{"compound": "HfO2(001) (monoclinic, fluorinated, bridging F: 7.6 nm⁻²)", "system": "surface Hf atom (bonded to 4 O and 2 F, and to C of the adsorbate; 1.0 Å below the adsorbate-free surface's top heavy atom) beside intact adsorbed C2H4, at a coverage of 0.95/nm²", "method": "HSE06 ΔSCF on r2SCAN+rVV10 geometries", "remark": "its lab check passed, but had no case like this; one of several forms of this termination; the surface is metastable, as it has a lower form; less sure for a transition metal in a compound", "ΔBE(Hf 4f7/2) vs. the substrate peak [eV]": 0.17}